Simulation summary

Hf2N2O (I4/mmm)
functional: LDA
formation energy: -2.53 eV atom⁻¹